First-principles data

## isolated B adatom on Pd(100)
transition-state theory on RPBE with PBEsol's prefactor results
remark: the same calculation in r2SCAN+rVV10 missed its lab check on barriers; the saddle lies beneath the surface; the program warned about an electronic state; the slab's magnetism may be an artefact
Γ_hop per path in the easiest direction at 25 °C: 1.5 s⁻¹
Γ_hop per path in the easiest direction at 100 °C: 600 s⁻¹
Γ_hop per path in the easiest direction at 250 °C: 570000 s⁻¹
Γ_hop per path in the easiest direction at 400 °C: 2.6e+07 s⁻¹

## β-silicon nitride, point defect Pd_{Si}, charge +1, spin 1/2, about Cs symmetry, nucleus: Si with 4 N at 1.72 to 1.73 Å, 3.15 Å from the atom with the most spin, mean of 2 alike
DD-PBE0 on HSE06 geometries results
remark: the isotropic part lacks core polarization
²⁹Si a_iso: -5.84 MHz
axial component b of the ²⁹Si hyperfine tensor (A∥ = a + 2b): -1.42 MHz

## AlN(0001):NH2(0.75 ML)+NH3(0.25 ML) on top Al atoms, one impact of a neutral 25 eV Ar atom, incident along the normal, on a line that passes 0.88 Å from H 0.5 Å above the top and 0.77 Å from H 0.3 Å above the top, slab at 0 K
r2SCAN molecular dynamics results
remark: not checked against measurements; the total energy wasn't well conserved; one trajectory, not a mean
final kinetic energy of the scattered Ar atom: 2.61 eV
ratio of outgoing to incoming kinetic energy for scattered argon: 10.5 %

## hexagonal gallium(III) nitride, point defect Cr_{Ga}, charge -1, spin 2, about C3v symmetry, nucleus: N with 4 Ga at 1.93 to 1.96 Å, 4.95 Å from the atom with the most spin, mean of 6 alike
hybrid DFT (HSE06) results
smallest-magnitude principal value of the ¹⁴N hyperfine tensor: 0.88 MHz
¹⁴N principal hyperfine coupling constant (middle by magnitude): 0.89 MHz
principal ¹⁴N hyperfine coupling constant of largest magnitude: 1.14 MHz
core contribution to A_iso(¹⁴N): -0.03 MHz

## CHCCCHCHC* → CCHCHC* + CHC* on Rh(211) precovered with 5.6 O atoms/nm², A = 1.07 nm²
rev-vdW-DF2 results
remark: the layer rearranges into a higher form than its reference, and a lower one may exist; the search may have missed a lower arrangement of the layer
length of the breaking C-C bond at the TS: 1.93 Å
imaginary frequency of the transition state (magnitude, rigid slab): 101 1/cm
transition-state net Bader charge of the adsorbate: -0.88 e
E_ZPE(TS) − E_ZPE(IS): -0.08 eV

## borosilicate glass with an atomic ratio B:Si = 4:15 (modeled as Si30B8O72), reaction Si-O + HCl → Si-Cl + H-O of one molecule with one Si-O bond, at one 1.62 Å bond selected for a low transition-state energy, attacked Si coordinated by 4 O, leaving O by 1 B and 1 Si, Si–O–B angle 136°
PBE0-D3(BJ) on r2SCAN+rVV10 geometries results
remark: the same calculation in r2SCAN+rVV10 missed its lab check on reaction energies; the glass is a bond-switching model
reaction energy relative to the gas-phase molecule and the pristine glass (negative = exothermic): 0.09 eV

## amorphous In-Ga-Zn oxide (In:Ga:Zn = 2:1:2), Ga atom (with a share of the trapped electrons; neighbours O at 1.94, 1.96 and 1.97 Å; nearest metal Zn at 2.61 Å; 1.34 Å from the defect) at an O vacancy (charge 0; the missing O was bonded to 2 Ga and 1 Zn; nearest metals Ga at 1.3 Å, Zn at 1.9 Å, Ga at 2.7 Å, Zn at 2.8 Å and In at 3.4 Å)
DFT (r2SCAN) results
remark: a learned potential made the glass; includes a lasting rearrangement of the glass
sphere-projected s population difference for the same atom (defective minus defect-free): 0.14

## amorphous In-Ga-Zn-O (In:Ga:Zn = 1:2:1), O atom (bonded to 2 Ga and 1 Zn; 2.80 Å from the defect) at an O vacancy holding one H (charge +1; as H on metal; the missing O was bonded to 2 In, 1 Ga and 1 Zn; nearest metals Zn at 2.0 Å, In at 2.2 Å, In at 2.3 Å, Ga at 2.5 Å and In at 3.3 Å)
LAK on r2SCAN geometries results
remark: such values missed their lab check; a learned potential made the glass
C_Q (e²qQ/h) of ¹⁷O: 6.00 MHz